Simulation summary

Formula	Space group	Theory	Result
La2Au4GeSi3	P-4m2	DFT (r2SCAN)	distance between the nearest gold and silicon atoms 2.46 Å; distance between the nearest gold and germanium atoms 2.58 Å; distance between the nearest lanthanum and silicon atoms 3.37 Å
K2P3	Fmmm	r²SCAN+rVV10	shortest P–P bond length 2.15 Å; distance between the nearest potassium and phosphorus atoms 3.32 Å
BiCa2Sb2	P4/mbm	r²SCAN+rVV10	distance between the nearest calcium and antimony atoms 3.16 Å; distance between the nearest bismuth and antimony atoms 3.19 Å
CePm2Rb3S6	C2/m	r²SCAN+rVV10	distance between the nearest promethium and sulfur atoms 2.84 Å; distance between the nearest cerium and sulfur atoms 2.87 Å; distance between the nearest rubidium and sulfur atoms 3.32 Å
HfCo4Zn8	I4/mmm	DFT (r2SCAN)	shortest Co–Co bond length 2.43 Å; distance between the nearest cobalt and zinc atoms 2.46 Å; distance between the nearest hafnium and zinc atoms 2.87 Å
HfNb6Sn6	P6/mmm	DFT (r2SCAN)	shortest Nb–Nb bond length 2.86 Å; distance between the nearest niobium and tin atoms 2.89 Å; distance between the nearest hafnium and tin atoms 3.05 Å
In3La5	I4/mcm	DFT (r2SCAN)	shortest In–In bond length 3.15 Å; shortest La–La bond length 3.15 Å; distance between the nearest lanthanum and indium atoms 3.33 Å
NbOF3 (niobium oxytrifluoride)	P-421m	r²SCAN+rVV10	distance between the nearest niobium and oxygen atoms 1.80 Å; distance between the nearest niobium and fluorine atoms 1.84 Å